InAs (F-43m) with Sn replacing 3.12% of the As atoms (5.6×10²⁰ cm⁻³), uncharged dopants in a regular array, lattice held at its r2SCAN+rVV10 size and shape before doping, -43m symmetry at the dopant by DFT-r2SCAN (remark: not checked against measurements) => average Sn nearest-neighbor distance 2.728 angstrom, displacement of the Sn atom from its ideal lattice site 0.00 angstrom, mean NN distance dNN of the replaced atom (undoped host) 2.634 angstrom
InN (P63mc) with Sn on 2.78% of the In sites (8.9×10²⁰ cm⁻³), periodic array of neutral dopants, at the undoped r2SCAN lattice, site symmetry 3m by DFT-r2SCAN (remark: not checked against measurements) => average Sn nearest-neighbor distance 2.093 angstrom, distance from Sn to its closest neighboring atom 2.092 angstrom, max. Sn NN distance 2.096 angstrom, displacement of the Sn atom from its ideal lattice site 0.00 angstrom, mean NN distance dNN of the replaced atom (undoped host) 2.163 angstrom